Computed values

- amorphous In-Ga-Zn oxide (In:Ga:Zn = 2:1:2), In atom (bonded to 5 O at 2.02 to 2.27 Å), defect-free, quenched sample 3: DFT-r2SCAN (remark: such values missed their lab check, which had only other elements; a learned potential made the glass; the sign means little, as η is near 1) ¹¹⁵In quadrupolar coupling constant C_Q -199 MHz, EFG asymmetry parameter η 0.90
- a-InGaZnO4 at a low density of 5.53 g/cm³, In atom (bonded to 5 O at 2.11 to 2.18 Å), defect-free, quenched sample 8: DFT-r2SCAN (remark: such values missed their lab check, which had only other elements; a learned potential made the glass) ¹¹⁵In quadrupolar coupling constant C_Q 246 MHz, EFG asymmetry parameter η 0.26
- a-In–Ga–Zn–O with cation ratio In:Ga:Zn = 2:1:1, In atom (bonded to 5 O; 3.81 Å from the defect) at an O vacancy holding one H (charge +1; as H on metal; the missing O was bonded to 1 Ga and 2 Zn; nearest metals Ga at 1.9 Å, Zn at 2.0 Å, Zn at 2.8 Å, Zn at 3.0 Å and Zn at 3.3 Å): LAK on r²SCAN geometries (remark: such values missed their lab check, which had only other elements; a learned potential made the glass) ¹¹⁵In quadrupolar coupling constant C_Q 284 MHz
- a-In–Ga–Zn–O with cation ratio In:Ga:Zn = 2:3:1, In atom (bonded to 6 O; 3.03 Å from the defect) at interstitial H (charge -1; as H on metal; nearest metals In at 1.8 Å, In at 2.1 Å, Ga at 2.9 Å, In at 3.0 Å and Ga at 3.4 Å): DFT-r2SCAN (remark: such values missed their lab check, which had only other elements; a learned potential made the glass; usually not the lowest form at this charge) ¹¹⁵In quadrupolar coupling constant C_Q -149 MHz, EFG asymmetry parameter η 0.61